First-principles data

Within DFT-r2SCAN, a Zn atom (bonded to 4 O; 3.33 Å from the defect) at an O vacancy (charge +2; the missing O was bonded to 4 Zn; nearest metals Zn at 2.3 Å, Zn at 2.4 Å, Zn at 2.6 Å, Zn at 3.3 Å and Zn at 3.4 Å) in amorphous Ga-Zn oxide (Ga:Zn = 1:5) (remark: not checked against measurements; a learned potential made the glass; without the cell's charged background, about 0.2 eV higher per unit of positive charge; with the core hole its sign may differ) is found to have an initial-state Zn 1s core-level shift (CLS) from the mean Zn binding energy in the defect-free film of -0.31 eV and an initial-state Zn 1s core-level shift (CLS) from the same atom's binding energy in the pristine structure of 0.01 eV.